r2SCAN+rVV10 run on In4(P2S6)3 (space group P21/c) finished: exfoliation energy = 15.7 meV/Å², exfoliation energy = 54 meV/atom, layer ionisation energy = 6.46 eV, layer electron affinity = 4.32 eV, layer thickness between outermost nuclei = 3.40 Å
r2SCAN+rVV10 run on F5SbSn (space group Pbcm) finished: exfoliation energy = 31.9 meV/Å², exfoliation energy = 109 meV/atom, exfoliation energy without relaxing the layer = 44.8 meV/Å², layer ionisation energy = 6.68 eV
r2SCAN+rVV10 run on ClTeY (space group Pmmn) finished: exfoliation energy = 11.3 meV/Å², exfoliation energy = 47 meV/atom, exfoliation energy from a better stacking = 12.0 meV/Å²
r2SCAN+rVV10 run on Cu4Ge3O12Si (space group Pmm2) finished: exfoliation energy = 42.7 meV/Å², exfoliation energy = 103 meV/atom, layer step in vacuum level = 0.16 eV, layer thickness between outermost nuclei = 6.93 Å
r2SCAN+rVV10 run on ClCoSe (space group P3m1) finished: exfoliation energy = 17.1 meV/Å², exfoliation energy = 55 meV/atom, exfoliation energy from a better stacking = 17.5 meV/Å², layer step in vacuum level = 0.14 eV
r2SCAN+rVV10 run on AlAuBaSr (space group R3m) finished: exfoliation energy = 33.5 meV/Å², exfoliation energy = 149 meV/atom, layer states at Fermi level = 0.33 per eV per atom, layer step in vacuum level = 0.03 eV, layer thickness between outermost nuclei = 4.08 Å
r2SCAN+rVV10 run on technetium trichloride (TcCl3) (space group C2/m) finished: exfoliation energy = 15.5 meV/Å², exfoliation energy = 56 meV/atom, layer ionisation energy = 5.56 eV, layer electron affinity = 5.32 eV
r2SCAN+rVV10 run on CoSnSe3 (space group P21/m) finished: exfoliation energy = 21.7 meV/Å², exfoliation energy = 52 meV/atom, layer states at Fermi level = 0.32 per eV per atom, layer work function = 5.37 eV, layer thickness between outermost nuclei = 6.11 Å
r2SCAN+rVV10 run on Al2MgTe4 (space group R-3m) finished: exfoliation energy = 14.1 meV/Å², exfoliation energy = 31 meV/atom, layer ionisation energy = 4.66 eV
r2SCAN+rVV10 run on bismuth iodide (BiI3) (space group R-3) finished: exfoliation energy = 12.0 meV/Å², exfoliation energy = 74 meV/atom, layer ionisation energy = 6.74 eV
r2SCAN+rVV10 run on silver(I) iodide (AgI) (space group P4/nmm) finished: exfoliation energy = 15.3 meV/Å², exfoliation energy = 74 meV/atom, layer ionisation energy = 5.95 eV, layer electron affinity = 3.45 eV
r2SCAN+rVV10 run on CeS3 (space group P2_1/m) finished: exfoliation energy = 17.9 meV/Å², exfoliation energy = 49 meV/atom, layer ionisation energy = 6.42 eV, layer electron affinity = 5.57 eV